DFT results

Compound; Space group; Method; Most intense Raman peak [1/cm]; Percentage of the total Raman spectral area in the strongest line; Absolute Raman scattering efficiency of the strongest line [×10⁻⁹ per cm per sr]; Differential Raman cross section per unit volume summed over all lines [×10⁻⁹ per cm per sr]; Average ion-clamped dielectric constant
AuInSe2; I-42m, #121; r2SCAN+rVV10 and r2SCAN; 206; 31; 2800; 9000; 6.92
YBiO2S; P3m1, #156; r2SCAN; 94; 35; 720; 2100; 6.56